DFT results

## RbGaH2AsO4F3 (C2/c)
r²SCAN results
phonon free energy at 50 K: 102 meV/atom
phonon free energy at 100 K: 100 meV/atom
phonon free energy at 200 K: 88 meV/atom
phonon free energy at 298 K: 69 meV/atom
phonon free energy at 600 K: -21 meV/atom
phonon free energy at 1000 K: -191 meV/atom

## Ag2MgCr2O8 (Amm2)
r²SCAN results
phonon free energy at 50 K: 67 meV/atom
phonon free energy at 100 K: 63 meV/atom
phonon free energy at 200 K: 49 meV/atom
phonon free energy at 298 K: 27 meV/atom
phonon free energy at 600 K: -76 meV/atom
phonon free energy at 1000 K: -267 meV/atom

## Na4(AsO4)(OH) (Pnma)
r²SCAN results
phonon free energy at 50 K: 80 meV/atom
phonon free energy at 100 K: 77 meV/atom
phonon free energy at 200 K: 66 meV/atom
phonon free energy at 298 K: 47 meV/atom
phonon free energy at 600 K: -49 meV/atom
phonon free energy at 1000 K: -230 meV/atom

## ZnInAlTeSe3 (P1)
r2SCAN+rVV10 results
phonon free energy at 50 K: 29 meV/atom
phonon free energy at 100 K: 23 meV/atom
phonon free energy at 200 K: 1 meV/atom
phonon free energy at 298 K: -32 meV/atom
phonon free energy at 600 K: -177 meV/atom
phonon free energy at 1000 K: -429 meV/atom

## Li2CdSnS4 (Pmn2_1)
r²SCAN results
phonon free energy at 50 K: 42 meV/atom
phonon free energy at 100 K: 38 meV/atom
phonon free energy at 200 K: 22 meV/atom
phonon free energy at 298 K: -3 meV/atom
phonon free energy at 600 K: -122 meV/atom
phonon free energy at 1000 K: -338 meV/atom

## RhF4 (Fdd2)
r²SCAN results
phonon free energy at 50 K: 59 meV/atom
phonon free energy at 100 K: 57 meV/atom
phonon free energy at 200 K: 46 meV/atom
phonon free energy at 298 K: 27 meV/atom
phonon free energy at 600 K: -70 meV/atom
phonon free energy at 1000 K: -254 meV/atom

## ErRhSi (Pnma)
r²SCAN results
phonon free energy at 50 K: 33 meV/atom
phonon free energy at 100 K: 29 meV/atom
phonon free energy at 200 K: 11 meV/atom
phonon free energy at 298 K: -18 meV/atom
phonon free energy at 600 K: -150 meV/atom
phonon free energy at 1000 K: -383 meV/atom

## tungsten pentafluoride (WF5) (C2/c)
r2SCAN+U+rVV10 results
phonon free energy at 50 K: 53 meV/atom
phonon free energy at 100 K: 50 meV/atom
phonon free energy at 200 K: 33 meV/atom
phonon free energy at 298 K: 9 meV/atom
phonon free energy at 600 K: -105 meV/atom
phonon free energy at 1000 K: -313 meV/atom

## AgI (P63mc)
r2SCAN+rVV10 results
phonon free energy at 50 K: 11 meV/atom
phonon free energy at 100 K: 0.0 meV/atom
phonon free energy at 200 K: -39 meV/atom
phonon free energy at 298 K: -89 meV/atom
phonon free energy at 600 K: -288 meV/atom
phonon free energy at 1000 K: -613 meV/atom

## BaMg2Al2N4 (Cm)
r²SCAN results
phonon free energy at 50 K: 75 meV/atom
phonon free energy at 100 K: 74 meV/atom
phonon free energy at 200 K: 67 meV/atom
phonon free energy at 298 K: 53 meV/atom
phonon free energy at 600 K: -22 meV/atom
phonon free energy at 1000 K: -176 meV/atom

## BaMnPF (P4/nmm)
r²SCAN results
phonon free energy at 50 K: 34 meV/atom
phonon free energy at 100 K: 31 meV/atom
phonon free energy at 200 K: 14 meV/atom
phonon free energy at 298 K: -13 meV/atom
phonon free energy at 600 K: -140 meV/atom
phonon free energy at 1000 K: -367 meV/atom

## Ba2GeTe5 (Cm)
r2SCAN+rVV10 results
phonon free energy at 50 K: 15 meV/atom
phonon free energy at 100 K: 5 meV/atom
phonon free energy at 200 K: -30 meV/atom
phonon free energy at 298 K: -77 meV/atom
phonon free energy at 600 K: -265 meV/atom
phonon free energy at 1000 K: -574 meV/atom

## GdCoGa2 (Cmmm)
r²SCAN results
phonon free energy at 50 K: 27 meV/atom
phonon free energy at 100 K: 22 meV/atom
phonon free energy at 200 K: 1 meV/atom
phonon free energy at 298 K: -32 meV/atom
phonon free energy at 600 K: -176 meV/atom
phonon free energy at 1000 K: -427 meV/atom

## yttrium platinum borocarbide (YPt2B2C) (I4/mmm)
r²SCAN results
phonon free energy at 50 K: 61 meV/atom
phonon free energy at 100 K: 58 meV/atom
phonon free energy at 200 K: 44 meV/atom
phonon free energy at 298 K: 22 meV/atom
phonon free energy at 600 K: -85 meV/atom
phonon free energy at 1000 K: -281 meV/atom

## Nb12WO33 (C2)
r²SCAN results
phonon free energy at 50 K: 69 meV/atom
phonon free energy at 100 K: 67 meV/atom
phonon free energy at 200 K: 58 meV/atom
phonon free energy at 298 K: 41 meV/atom
phonon free energy at 600 K: -45 meV/atom
phonon free energy at 1000 K: -215 meV/atom

## Ba2MgBiSb (Cmc2_1)
r2SCAN+rVV10 results
phonon free energy at 50 K: 17 meV/atom
phonon free energy at 100 K: 9 meV/atom
phonon free energy at 200 K: -21 meV/atom
phonon free energy at 298 K: -64 meV/atom
phonon free energy at 600 K: -239 meV/atom
phonon free energy at 1000 K: -531 meV/atom